Q: What does r2SCAN give for interstitial H in amorphous In-Ga oxide (In:Ga = 2:1) (charge +1, as a hydroxyl whose O is bonded to Ga at 1.91 Å, In at 2.31 Å, with the next O 2.26 Å from H) (remark: a learned potential made the glass; this method's wavenumbers just missed their lab check)?
A: The harmonic O-H stretch wavenumber is 3623 cm-1, the O-H bond length is 0.973 Å and the Bader charge of H is 0.60 e.

Q: What does r2SCAN give for H_i in a-In-Sn-Zn-O (In:Sn:Zn = 3:1:2) (charge -1 (hydroxyl), O–Zn bond length 2.02 Å, O–In 2.23 and 2.38 Å, H to next O 1.47 Å) (remark: a learned potential made the glass; this method's wavenumbers just missed their lab check)?
A: The harmonic O-H stretch wavenumber is 2546 cm-1, the O-H bond length is 1.024 Å and the Bader charge of H is 0.62 e.

Task: estimate the r2SCAN result for hydrogen interstitial in low-density a-InGaZnO$_{4}$ with a density of 5.53 g cm⁻³ (charge -1, hydroxyl O bonded to Zn at 1.94 and 2.12 Å and In at 2.32 Å, next O at 1.77 Å from H) (remark: a learned potential made the glass; this method's wavenumbers just missed their lab check).
Answer: harmonic O-H stretch wavenumber 3178 cm-1, O-H bond length 0.995 Å and Bader charge of H 0.61 e

Task: estimate the r2SCAN result for H_i in amorphous In$_{2}$O$_{3}$ (charge +1, hydroxyl O bonded to In at 2.19, 2.25 and 2.54 Å, next O at 2.04 Å from H) (remark: a learned potential made the glass; this method's wavenumbers just missed their lab check).
Answer: harmonic O-H stretch wavenumber 3523 cm-1, O-H bond length 0.978 Å and Bader charge of H 0.59 e

Task: estimate the r2SCAN result for H interstitial in amorphous In-Zn-O (In:Zn = 1:3) (charge +1, hydroxyl O bonded to Zn at 1.97, 2.07 and 2.15 Å, next O at 1.67 Å from H) (remark: a learned potential made the glass; this method's wavenumbers just missed their lab check).
Answer: harmonic O-H stretch wavenumber 2920 cm-1, O-H bond length 1.006 Å and Bader charge of H 0.62 e

Q: What does r2SCAN give for H interstitial in amorphous In-Ga-O (In:Ga = 1:5) (hydroxyl on Ga and In (O–metal distances 1.84 and 2.10 Å in that order), charge -1, closest O to H outside the hydroxyl at 1.68 Å) (remark: a learned potential made the glass; this method's wavenumbers just missed their lab check)?
A: The harmonic O-H stretch wavenumber is 3277 cm-1, the O-H bond length is 0.987 Å and the Bader charge of H is 0.62 e.

Task: estimate the r2SCAN result for H interstitial in amorphous In-Ga-O (In:Ga = 3:1) (hydroxyl on Ga and In (O–metal distances 1.93 and 2.23 Å in that order), charge +1, closest O to H outside the hydroxyl at 2.12 Å) (remark: a learned potential made the glass; this method's wavenumbers just missed their lab check).
Answer: harmonic O-H stretch wavenumber 3473 cm-1, O-H bond length 0.980 Å and Bader charge of H 0.62 e

Q: What does r2SCAN give for interstitial H in amorphous In-Ga-Zn oxide (In:Ga:Zn = 1:1:2) (charge +1, as a hydroxyl whose O is bonded to Zn at 1.96 Å, In at 2.13 Å, with the next O 1.78 Å from H) (remark: a learned potential made the glass; this method's wavenumbers just missed their lab check)?
A: The harmonic O-H stretch wavenumber is 3427 cm-1, the O-H bond length is 0.979 Å and the Bader charge of H is 0.60 e.

Task: estimate the r2SCAN result for H_i in a-In-Ga-Zn-O (In:Ga:Zn = 1:2:1) (charge +1 (hydroxyl), O–Ga bond lengths 1.87 and 1.89 Å, H to next O 1.58 Å) (remark: a learned potential made the glass; this method's wavenumbers just missed their lab check).
Answer: harmonic O-H stretch wavenumber 2731 cm-1, O-H bond length 1.016 Å and Bader charge of H 0.63 e

Task: estimate the r2SCAN result for interstitial H in amorphous In-Ga-Zn oxide (In:Ga:Zn = 1:1:4) (charge +1, as a hydroxyl whose O is bonded to Zn at 2.07 Å, In at 2.22 Å, with the next O 1.59 Å from H) (remark: a learned potential made the glass; this method's wavenumbers just missed their lab check).
Answer: harmonic O-H stretch wavenumber 3030 cm-1, O-H bond length 0.998 Å and Bader charge of H 0.61 e

Task: estimate the r2SCAN result for H_i in a-In-Ga-Zn-O (In:Ga:Zn = 3:1:1) (charge +1, as a hydroxyl whose O is bonded to In at 2.24 Å, In at 2.33 Å, In at 2.37 Å, Zn at 2.49 Å, with the next O 2.22 Å from H) (remark: a learned potential made the glass; this method's wavenumbers just missed their lab check).
Answer: harmonic O-H stretch wavenumber 3611 cm-1, O-H bond length 0.972 Å and Bader charge of H 0.58 e

Task: estimate the r2SCAN result for H_i in a-In-Ga-Zn-O (In:Ga:Zn = 1:4:1) (hydroxyl on Ga and In (O–metal distances 1.87 and 2.13 Å in that order), charge -1, closest O to H outside the hydroxyl at 1.77 Å) (remark: a learned potential made the glass; this method's wavenumbers just missed their lab check).
Answer: harmonic O-H stretch wavenumber 3310 cm-1, O-H bond length 0.984 Å and Bader charge of H 0.63 e

Q: What does r2SCAN give for H_i in a-In-Ga-Zn-O (In:Ga:Zn = 2:1:3) (charge +1, hydroxyl O bonded to Zn at 1.97, 1.97 and 2.10 Å, next O at 1.89 Å from H) (remark: a learned potential made the glass; this method's wavenumbers just missed their lab check)?
A: The harmonic O-H stretch wavenumber is 3353 cm-1, the O-H bond length is 0.986 Å and the Bader charge of H is 0.62 e.

Task: estimate the r2SCAN result for H_i in a-In-Ga-Zn-O (In:Ga:Zn = 2:1:2) (hydroxyl on Ga and Zn (O–metal distances 1.86 and 2.00 Å in that order), charge +1, closest O to H outside the hydroxyl at 2.15 Å) (remark: a learned potential made the glass; this method's wavenumbers just missed their lab check).
Answer: harmonic O-H stretch wavenumber 3581 cm-1, O-H bond length 0.975 Å and Bader charge of H 0.61 e

Task: estimate the r2SCAN result for H_i in a-In-Ga-Zn-O (In:Ga:Zn = 1:3:2) (charge -1, hydroxyl O bonded to Zn at 2.05 and 2.15 Å and In at 2.30 Å, next O at 1.96 Å from H) (remark: a learned potential made the glass; this method's wavenumbers just missed their lab check).
Answer: harmonic O-H stretch wavenumber 3633 cm-1, O-H bond length 0.970 Å and Bader charge of H 0.60 e

Task: estimate the r2SCAN result for H interstitial in amorphous In-Zn-O (In:Zn = 1:5) (charge +1, hydroxyl O bonded to Zn at 1.97, 2.09 and 2.22 Å, next O at 1.67 Å from H) (remark: a learned potential made the glass; this method's wavenumbers just missed their lab check).
Answer: harmonic O-H stretch wavenumber 3135 cm-1, O-H bond length 0.993 Å and Bader charge of H 0.60 e